Computed values

When C3H5N5 (space group P21/c) is calculated with HSE06+D3(BJ), the computed band gap is 5.09 eV.
We ran SOGGA on orthorhombic ordered ZrNBr0.25Cl0.25I0.5 (space group Fmm2, no. 42) and found that its computed band gap is 1.26 eV.
When WC-type niobium mononitride (shear strain of +4.5% between the [11-20] and [1-100] directions) is calculated with hybrid DFT (HSE06), the computed band gap is 0.00 eV. In experiments on unstrained NbN (δ, cubic, Fm-3m), the band gap is 0 eV (a metal, no gap).
We ran WC on monoclinic As3 Ga1 In5 P3 (space group Cm, no. 8) (remark: doubtful: the gap is so narrow that the bands may be crossed or inverted) and found that its computed band gap is 0.06 eV.